Simulation summary

amorphous SiO2 with 4.1 OH per nm², reaction O-H* + AlMe3 → O-AlMe2* + CH4 (AlMe3 = trimethylaluminium) at a full inhibitor layer of (dimethylamino)trimethylsilane (bound by SiMe3(NMe2) + H* → SiC3H9* + C2H7N; 2.8 per nm²), less one molecule per cell,, 1.45 nm² cell, gas at 10 Pa
functional: transition-state theory on HSE06-D3(BJ)//r2SCAN+rVV10
remark: not checked against measurements; one patch of a glass that a learned potential made; the slab has a lower form; with estimated vibrations
Ea(from adsorbed state, 250 °C) in the Arrhenius rate law: 0.71 eV
log10 k_fwd (k_fwd in s⁻¹, adsorbed reactant) at 250 °C: 6.2
log10 of the rate constant of the reverse reaction in s⁻¹ at 250 °C: -11.9
−kB d ln k_des/d(1/T) of the gaseous product at 250 °C: 0.11 eV
log10 k_des (k_des in s⁻¹) for the gaseous product at 250 °C: 11.8
decadic logarithm of the reaction probability per incident molecule at 250 °C: -4.3

a-Si₃N₄ with 4.3 NH₂/nm² and 4.3 NH/nm², reaction [C2HN3]H* + RuO4 → [C2HN3]ORuO2(OH)* at a full inhibitor layer of 1,2,4-triazole (bound by triazole + NH2* → C2H2N3* + NH3; 3.4 per nm²), 1.16 nm² supercell, gas pressure 10 Pa
functional: transition-state theory on r2SCAN+rVV10
remark: not checked against measurements; its edge-sharing tetrahedra may be unusually reactive; one patch of a glass that a learned potential made; the slab has a lower form; with estimated vibrations
Ea(from adsorbed state, 250 °C) in the Arrhenius rate law: 1.22 eV
log10 A (s⁻¹), reaction from the adsorbed state, 250 °C: 11.7
log10 k_fwd (k_fwd in s⁻¹, adsorbed reactant) at 250 °C: 0.0
log10 of the rate constant of the reverse reaction in s⁻¹ at 250 °C: -9.0
decadic logarithm of the reaction probability per incident molecule at 250 °C: -10.0

bare Ru(0001), reaction Ru(tmm)(CO)3 → Ru(tmm)(CO)2* + CO* (Ru(tmm)(CO)3 = tricarbonyl(trimethylenemethane)ruthenium) at a full inhibitor layer of hexanethiol (bound by HexSH → C6H13S* + ½ H2; 5.7 per nm²), 1.57 nm² cell, gas at 10 Pa
functional: transition-state theory on r2SCAN+rVV10
remark: not checked against measurements; a higher saddle may lie on the way; a spectator ligand has slipped on or left its metal; the inhibitors move aside, over an unknown barrier; with estimated vibrations
Ea(from adsorbed state, 250 °C) in the Arrhenius rate law: 2.04 eV
log10 A (s⁻¹), reaction from the adsorbed state, 250 °C: 12.5
log10 k_fwd (k_fwd in s⁻¹, adsorbed reactant) at 250 °C: -7.2
log10 of the rate constant of the reverse reaction in s⁻¹ at 250 °C: 4.8
log10 of the one-way (forward) rate per site in s⁻¹ at 250 °C, with no reverse reaction: -18.6

bare W(110), reaction Mo(cht)(CO)3 → Mo(cht)(CO)2* + CO* (Mo(cht)(CO)3 = tricarbonyl(cycloheptatriene)molybdenum) at a full inhibitor layer of 3-hexyne (bound by hexyne → C6H9* + ½ H2; 3.4 per nm²), less one molecule per cell,, 1.48 nm² cell, gas at 10 Pa
functional: transition-state theory on optB88-vdW//r2SCAN+rVV10
remark: not checked against measurements; from a constrained structure, not a true saddle; the rate leaves out the wait in a deeper state, so may be far too fast; the top may be a constrained point on the way into the layer; with estimated vibrations
Ea(from adsorbed state, 250 °C) in the Arrhenius rate law: 0.71 eV
log10 k_fwd (k_fwd in s⁻¹, adsorbed reactant) at 250 °C: 6.7
decadic logarithm of the reaction probability per incident molecule at 250 °C: -5.1